{"compound": "CoSi", "space_group": "P213", "system": "H trapped at a vacancy of Si", "method": "PBEsol on rescaled r2SCAN geometries", "remark": "not checked against measurements", "base-10 logarithm of the number of vacancies per host atom needed to bind half of the hydrogen atoms at 100 °C": -18.7, "base-10 logarithm of the number of vacancies per host atom needed to bind half of the hydrogen atoms at 400 °C": -10.5, "base-10 logarithm of the number of vacancies per host atom needed to bind half of the hydrogen atoms at 800 °C": -6.7}